an isolated pair of neutral Sb and Pb atoms (lowest electronic state found, spin-unrestricted) was studied in scalar-relativistic PBE0 (remark: unlike r2SCAN's), where its number of unpaired electrons (n$_{α}$ − n$_{β}$) at r = 0.5 Å equals 1.
Within scalar-relativistic LDA, an isolated pair of neutral Li and Cs atoms (lowest electronic state found, spin-unrestricted) (remark: unlike r2SCAN's) is found to have a number of unpaired electrons (n$_{α}$ − n$_{β}$) at r = 0.1 Å of 2, a number of unpaired electrons (n$_{α}$ − n$_{β}$) at r = 0.9 Å of 0.00, a number of unpaired electrons (n$_{α}$ − n$_{β}$) at r = 1 Å of 0.00, a number of unpaired electrons (n$_{α}$ − n$_{β}$) at r = 1.1 Å of 0.00, a number of unpaired electrons (n$_{α}$ − n$_{β}$) at r = 1.2 Å of 0.00 and a number of unpaired electrons (n$_{α}$ − n$_{β}$) at r = 1.3 Å of 0.00.
Within scalar-relativistic CCSD(T), an isolated pair of neutral K and Sc atoms (lowest electronic state found, spin-unrestricted) (remark: unlike r2SCAN's) is found to have a number of unpaired electrons (n$_{α}$ − n$_{β}$) at r = 0.25 Å of 0.00.
an isolated system of one neutral magnesium atom and one neutral tantalum atom (lowest electronic state found, spin-unrestricted) was studied in scalar-relativistic MP2 (remark: unlike r2SCAN's), where its number of unpaired electrons (n$_{α}$ − n$_{β}$) at r = 0.3 Å equals 1, its number of unpaired electrons (n$_{α}$ − n$_{β}$) at r = 0.6 Å equals 1, its number of unpaired electrons (n$_{α}$ − n$_{β}$) at r = 1.4 Å equals 5, its number of unpaired electrons (n$_{α}$ − n$_{β}$) at r = 1.5 Å equals 3, its number of unpaired electrons (n$_{α}$ − n$_{β}$) at r = 1.6 Å equals 5 and its number of unpaired electrons (n$_{α}$ − n$_{β}$) at r = 2.4 Å equals 3.
an isolated system of one neutral helium atom and one neutral barium atom (lowest electronic state found, spin-unrestricted) was studied in scalar-relativistic PBE0 (remark: unlike r2SCAN's), where its number of unpaired electrons (n$_{α}$ − n$_{β}$) at r = 1 Å equals 0.00 and its number of unpaired electrons (n$_{α}$ − n$_{β}$) at r = 1.1 Å equals 0.00.
Within scalar-relativistic r²SCAN, an isolated pair of neutral Cl and Ta atoms (lowest electronic state found, spin-unrestricted) is found to have a number of unpaired electrons (n$_{α}$ − n$_{β}$) at r = 0.7 Å of 2, a number of unpaired electrons (n$_{α}$ − n$_{β}$) at r = 0.8 Å of 0.00, a number of unpaired electrons (n$_{α}$ − n$_{β}$) at r = 0.9 Å of 0.00, a number of unpaired electrons (n$_{α}$ − n$_{β}$) at r = 1 Å of 0.00, a number of unpaired electrons (n$_{α}$ − n$_{β}$) at r = 1.1 Å of 2 and a number of unpaired electrons (n$_{α}$ − n$_{β}$) at r = 2 Å of 4.
an isolated system of one neutral manganese atom and one neutral selenium atom (lowest electronic state found, spin-unrestricted) was studied in scalar-relativistic LDA (remark: unlike r2SCAN's), where its number of unpaired electrons (n$_{α}$ − n$_{β}$) at r = 1 Å equals 1, its number of unpaired electrons (n$_{α}$ − n$_{β}$) at r = 1.1 Å equals 1, its number of unpaired electrons (n$_{α}$ − n$_{β}$) at r = 1.2 Å equals 1, its number of unpaired electrons (n$_{α}$ − n$_{β}$) at r = 1.3 Å equals 1 and its number of unpaired electrons (n$_{α}$ − n$_{β}$) at r = 1.4 Å equals 3.
Within scalar-relativistic r²SCAN, an isolated system of one neutral phosphorus atom and one neutral hafnium atom (lowest electronic state found, spin-unrestricted) is found to have a number of unpaired electrons (n$_{α}$ − n$_{β}$) at r = 0.6 Å of 1, a number of unpaired electrons (n$_{α}$ − n$_{β}$) at r = 0.7 Å of 1, a number of unpaired electrons (n$_{α}$ − n$_{β}$) at r = 0.8 Å of 1, a number of unpaired electrons (n$_{α}$ − n$_{β}$) at r = 0.9 Å of 1, a number of unpaired electrons (n$_{α}$ − n$_{β}$) at r = 1 Å of 3 and a number of unpaired electrons (n$_{α}$ − n$_{β}$) at r = 1.1 Å of 3.
an isolated system of one neutral titanium atom and one neutral indium atom (lowest electronic state found, spin-unrestricted) was studied in scalar-relativistic LDA (remark: unlike r2SCAN's), where its number of unpaired electrons (n$_{α}$ − n$_{β}$) at r = 0.6 Å equals 1, its number of unpaired electrons (n$_{α}$ − n$_{β}$) at r = 1.5 Å equals 3 and its number of unpaired electrons (n$_{α}$ − n$_{β}$) at r = 1.8 Å equals 1.
an isolated system of one neutral phosphorus atom and one neutral antimony atom (lowest electronic state found, spin-unrestricted) was studied in scalar-relativistic r²SCAN, where its number of unpaired electrons (n$_{α}$ − n$_{β}$) at r = 2.2 Å equals 0.00.
an isolated pair of neutral Ni and Zn atoms (lowest electronic state found, spin-unrestricted) was studied in scalar-relativistic Hartree-Fock (remark: unlike r2SCAN's), where its number of unpaired electrons (n$_{α}$ − n$_{β}$) at r = 1.6 Å equals 2.
an isolated pair of neutral Co and Cs atoms (lowest electronic state found, spin-unrestricted) was studied in scalar-relativistic MP2 (remark: less sure, as one determinant describes the pair poorly; unlike r2SCAN's), where its number of unpaired electrons (n$_{α}$ − n$_{β}$) at r = 1.8 Å equals 0.00.
an isolated system of one neutral chromium atom and one neutral rubidium atom (lowest electronic state found, spin-unrestricted) was studied in scalar-relativistic CCSD(T) (remark: unlike r2SCAN's), where its number of unpaired electrons (n$_{α}$ − n$_{β}$) at r = 0.35 Å equals 1.
Within scalar-relativistic Hartree-Fock, an isolated system of one neutral aluminum atom and one neutral calcium atom (lowest electronic state found, spin-unrestricted) (remark: unlike r2SCAN's) is found to have a number of unpaired electrons (n$_{α}$ − n$_{β}$) at r = 0.8 Å of 3, a number of unpaired electrons (n$_{α}$ − n$_{β}$) at r = 1.1 Å of 1, a number of unpaired electrons (n$_{α}$ − n$_{β}$) at r = 1.8 Å of 1, a number of unpaired electrons (n$_{α}$ − n$_{β}$) at r = 2 Å of 1 and a number of unpaired electrons (n$_{α}$ − n$_{β}$) at r = 2.6 Å of 1.
an isolated pair of neutral H and Lu atoms (lowest electronic state found, spin-unrestricted) was studied in scalar-relativistic MP2 (remark: unlike r2SCAN's), where its number of unpaired electrons (n$_{α}$ − n$_{β}$) at r = 0.45 Å equals 0.00 and its number of unpaired electrons (n$_{α}$ − n$_{β}$) at r = 0.5 Å equals 0.00.
Within scalar-relativistic MP2, an isolated system of one neutral krypton atom and one neutral rubidium atom (lowest electronic state found, spin-unrestricted) (remark: unlike r2SCAN's) is found to have a number of unpaired electrons (n$_{α}$ − n$_{β}$) at r = 1.3 Å of 1.